First-principles data

crystal	symmetry	case	functional	work function [eV]
YRhNiB2C	I-4m2, tetragonal	(1 0 0) slab, 7.2 Å thin film	TM	4.20